According to transition-state theory on HSE06-D3(BJ)//r2SCAN+rVV10, the reaction O-H* + Ru(EtCp)2 → O-Ru(EtCp)* + EtCpH (Ru(EtCp)2 = bis(ethylcyclopentadienyl)ruthenium) at a full inhibitor layer of (dimethylamino)dimethyl(octyl)silane (bound by SiMe2(nOct)(NMe2) + H* → SiC10H23* + C2H7N; 0.7 per nm²) on methylated amorphous SiO2 (a model of SiOCH), with 2.8 Si-CH3 and 1.4 OH per nm² (1.45 nm² cell, gas at 10 Pa) (remark: not checked against measurements; one patch of a glass that a learned potential made; the slab may have a lower form; with estimated vibrations) has a log10(r_net / s⁻¹) per site at 150 °C, competing reactions neglected of -26.1, a log10(r_net / s⁻¹) per site at 250 °C, competing reactions neglected of -20.3 and a log10(r_net / s⁻¹) per site at 350 °C, competing reactions neglected of -16.4.